When a Ga atom (bonded to 5 O at 1.86 to 2.13 Å) (the higher in coupling of 2 such) in amorphous Ga-Zn mixed oxide with a molar Ga-to-Zn ratio of 5:1 (defect-free, melt-quenched sample 8) is calculated with LAK on r2SCAN geometries (remark: such values missed their lab check; a learned potential made the glass), the quadrupole coupling C_Q of ⁷¹Ga is -14.3 MHz.
We ran r2SCAN with HSE06 band edges on Ru on the Zn site in cubic Mg1 Se8 Zn7 [F-43m] (ordered alloy, Wyckoff position 4b, coordinated by 4 Se at an average distance of 2.47 Å) (remark: such peaks were too low in GaN) and found that its emission peak if radiative (hole capture at charge -1) is 1.69 eV.
We ran HISS on N on Si's site near the interface of pseudomorphic Si0.75Ge0.25 on Si(001) (at a depth of 0.3 Å in the Si0.75Ge0.25 from interface 1) (remark: one site in one model; the same calculation in HSE06 missed its lab check) and found that its transition level above valence band of Si0.75Ge0.25 (+1/0) is 0.12 eV and its transition level above valence band of Si0.75Ge0.25 (0/-1) is 0.84 eV.
We ran r2SCAN+rVV10//rev-vdW-DF2 on the dissociation of adsorbed HCOOH into adsorbed COOH and H on Cl-precovered Mo(321) (7.2 Cl atoms per nm²) (1.11 nm² surface supercell) (remark: the same calculation in rev-vdW-DF2 missed its lab check on clean surfaces' barriers; the layer rearranges into a higher form than its reference, and a lower one may exist; the barrier may be too high, as the path starts above the reactants' lowest state) and found that its activation barrier from the adsorbed reactant is 0.69 eV.